DFT results

Crystal	Case	Functional	Remark	Mean E_seg per solute atom (vs. most stable site in bulk MoSi2, negative = bound) [eV]
F at the asymmetric 60° grain boundary (-9 3 4)/(-5 -1 20) in C11b MoSi2	lowest arrangement found, 3.32 solute atoms per nm²	PBEsol	not checked against measurements; the solute changed the boundary's structure; a lower structure may exist	-4.48